Simulation summary

According to r²SCAN on HSE06 geometries, a substitutional N impurity at the O site adjacent to a substitutional Cl impurity at the O site (N_O–Cl_O) in beta-gallium oxide (charge +1, spin 1/2, on the O site with 3 Ga at a mean 1.91 Å and the O site with 3 Ga at a mean 1.87 Å, about C1 symmetry, nucleus: Ga with 1 N at 1.93 Å, 4 O at 1.93 to 2.12 Å and 1 Cl at 2.41 Å, 1.93 Å from the atom with the most spin) (remark: the isotropic part lacks core polarization; in a test radical the isotropic part was over 25% off the all-electron value) has an isotropic ⁶⁹Ga hyperfine coupling a of -132 MHz and an axial ⁶⁹Ga hyperfine coupling b (A∥ = a + 2b) of 2.12 MHz.

At the HSE06 level, a substitutional Au impurity at the Sc site (Au_Sc) in ScAl7N8 (space group Cm, #8) (alloy with an ordered atomic arrangement) shows a zero phonon line (hole capture at charge -2) of 2.80 eV, a relaxation energy (hole capture at charge -2) of 0.51 eV, a mean phonon energy (hole capture at charge -2) of 81 meV, a lower bound on the Huang Rhys factor (hole capture at charge -2) of 6.3, a classical barrier to nonradiative capture (hole capture at charge -2) of 2.60 eV and an emission peak if radiative (hole capture at charge -2) of 2.29 eV.

At the PBEsol level, a single Cu adatom on Al(111) with W in a quarter of its top layer (remark: the same calculation in r2SCAN+rVV10 missed its lab check on metal adatoms; the adatom is metastable, as it's lower once it enters or rearranges the surface; the added element's arrangement is assumed) shows an adsorption energy from the free atom (negative if bound) of -3.306 eV.

At the DD-PBE0 on HSE06 geometries level, a missing Al atom adjacent to a substitutional Be impurity at the Al site (V_Al–Be_Al) in wurtzite aluminum nitride (space group P63mc, #186) (spin-3/2 center with charge -1, near-Cs symmetry) (remark: a state with opposed spins is lower; the ground state is unsure) shows a net spin on all the Al atoms of 0.02 electrons, a net spin on all the Be atoms of -0.01 electrons and a net spin on all the N atoms of 2.99 electrons.